First-principles data

N2H4 adsorbed on an α-cristobalite SiO2(101) slab carrying 4.9 F per nm², intact molecule, surface coverage 0.61 nm^-2 by r2SCAN+rVV10 (remark: not checked against measurements) -> energy of adsorption, negative when adsorption is favorable -0.58 eV
monoclinic hafnium oxide in P21/c, #14, Al on the Hf site next to W on the Hf site (Al_Hf–W_Hf), charge 0, spin 1/2, about C1 symmetry, nucleus: Hf with 7 O at 2.03 to 2.31 Å, 3.49 Å from the atom with the most spin by PBEsol on HSE06 geometries (remark: hardly checked against measurements for such a metal; the isotropic part lacks core polarization) -> isotropic component of the ¹⁷⁷Hf hyperfine tensor 8.44 MHz, ¹⁷⁷Hf anisotropic hyperfine parameter b (A∥ = a + 2b) -0.22 MHz